## CaMgAg4Se8 (I-4)
DFT (LDA) results
remark: doubtful: the cell and its end members may not have kept one structure
mixing energy relative to CaAg2Se4 and MgAg2Se4 in the I41/a structure: 0.645 meV atom⁻¹